Within DFT-r2SCAN, HoSc4Mg5 (P4/mmm) is found to have a volume of 24 Å³ per atom.
Ho2SeS2 (Immm) was studied in Boltzmann equation in the hybrid HSE06, where its share of the lattice thermal conductivity that is tunnelling between modes at 300 K by the Boltzmann equation in HSE06 equals 1.44 %, its ratio of the best direction's lattice thermal conductivity to the worst's at 300 K by the Boltzmann equation in HSE06 equals 1.80, its lattice thermal conductivity in its worst direction at 300 K by the Boltzmann equation in HSE06 equals 3.94 W/(m K), its mean width of the phonons, as a share of their frequency, at 300 K by the Boltzmann equation in HSE06 equals 1.89 % and its mean lattice thermal conductivity in HSE06 at 300 K equals 5.96 W/(m K).
GaAlAsP (Cc) was studied in DFT-r2SCAN, where its net moment equals 0.0 μB per atom.
Within r2SCAN+U, Ba₃Mn₂RuO₉ (Cm) is found to have an energy of formation of -2.4 eV per atom.
Within Boltzmann equation in r2SCAN+rVV10, TeSe (P1) is found to have a share of the lattice thermal conductivity that is tunnelling between modes at 300 K by the Boltzmann equation in r2SCAN of 4.50 %, a ratio of the best direction's lattice thermal conductivity to the worst's at 300 K by the Boltzmann equation in r2SCAN of 2.73, a lattice thermal conductivity in its worst direction at 300 K by the Boltzmann equation in r2SCAN of 0.93 W/(m K), a mean width of the phonons, as a share of their frequency, at 300 K by the Boltzmann equation in r2SCAN of 2.43 % and a mean lattice thermal conductivity at 300 K by the Boltzmann equation in r2SCAN of 1.59 W/(m K).
tetragonal TlInSe₂ was studied in DFT-r2SCAN, where its electronic permittivity by r2SCAN equals 8.43.
Within r2SCAN, for the best-conducting or the mean polarisation, Re4As5S4 (F-43m) (remark: above a zero of ε1 at 0.34 eV that is too damped to count) is found to have an energy of the lowest plasmon for the best-conducting or the mean polarisation of 22.05 eV.
Within DFT-r2SCAN, the YAuO₃(100) surface (Pbcm) is found to have a surface energy of 1.0 J/m².